amorphous SiO2 surface with an OH density of 4.1 nm⁻², reaction Mo(CO)6 → Mo(CO)5* + CO at a full inhibitor layer of trimethoxy(phenyl)silane (bound by SiPh(OMe)3 + H* → SiC8H11O2* + CH4O; 2.1 per nm²), less one molecule per cell,, 1.45 nm² slab cell, gas phase at 10 Pa by transition-state theory on ωB97M-V//r2SCAN+rVV10 (remark: not checked against measurements; one patch of a glass that a learned potential made; the reference layer relaxed to a lower form; the slab has a lower form; with estimated vibrations) => Arrhenius activation energy of the reaction from the adsorbed state (250 °C) 1.23 eV, log10 of the rate constant of the reaction from the adsorbed state in s⁻¹ (250 °C) 0.4, log10 of the reverse rate constant in s⁻¹ (250 °C) 7.0, log10 of the reaction probability per collision (250 °C) -9.8
low-density amorphous structure of InGaZnO4 at 5.53 grams per cubic centimetre, O atom (bonded to 2 In and 2 Zn at 1.91 to 2.27 Å), quenched structure 4, no defects by r2SCAN with semicore states (remark: such values missed their lab check; a learned potential made the glass) => quadrupole coupling C_Q of ¹⁷O 3.47 MHz